PBEsol ΔSCF on HSE06 geometries predicts that a Ga atom (bonded to 2 N at 1.87 to 1.91 Å, 1 O at 1.93 Å and 1 F at 2.08 Å; bonded to the added F; 0.7 Å into the GaN from the interface at the Ga face (0001) of GaN) at an N vacancy with added F (charge +2; 1.4 Å into the GaN from the interface at the Ga face (0001) of GaN) in a stack of SiO2 on the polar faces of GaN (remark: atoms' shifts narrowly missed their lab check; one small model of the interface; a final state kept from drawing electrons into an empty level) has a defect-induced shift in the Ga 2p binding energy of the same atom of 1.43 eV, an initial-state component of the Ga 2p CLS vs. the same atom in the defect-free cell of 1.34 eV and a contribution of final-state screening to the gallium 2p XPS shift compared with the same atom without the defect of 0.09 eV. TASK on r²SCAN geometries predicts that rutile-phase GeO2 (space group P42/mnm) with 2.08% of the Ge atoms replaced by Ce (7.5×10²⁰ cm⁻³) (periodic array of neutral dopants, at the undoped r2SCAN lattice, site symmetry mmm, no spin-orbit coupling) (remark: not checked against measurements; another form is close in energy, and other methods may prefer it) has a theoretical mean energy of the Ce f level in the gap (above the valence band edge) of 3.05 eV, a theoretical bottom of the Ce f level in the gap (above the valence band edge) of 2.84 eV, a theoretical top of the Ce f level in the gap (above the valence band edge) of 3.19 eV, a filling of the Ce f level in the gap of 0.0 % and a share on Ce of the Ce f level in the gap of 98 %. r²SCAN molecular dynamics gives the recoil ejection of HfCl from the surface of amorphous HfO2 with 6.7 OH per nm², then modified (added HCl: 0.8 per nm²) (kick along the outward normal to the group HfCl as a whole, which has 6 Hf-O bonds to the surface and whose Hf lies 3.26 Å below the highest atom, 1.19 nm² cell at 0 K, one trajectory after a recoil of 20.41 eV, the departing fragment being the kicked atoms with any ligands that hung on them, less any that have broken away) (remark: may be off, as the trajectory didn't conserve energy well; a learned potential made the glass) a Δz(t = 328.33 fs) of the outgoing fragment of 6.51 Å. rev-vdW-DF2 gives the dissociation of adsorbed HCOOH into adsorbed HCOO and H on Rh(111) at an EtCp precoverage of 1.9 nm⁻² (1.57 nm² cell) (remark: this method missed its lab check on clean surfaces' barriers; the clean surface's cell may differ in width) a change in apparent activation energy relative to the clean surface, both measured from the gas phase of -0.17 eV.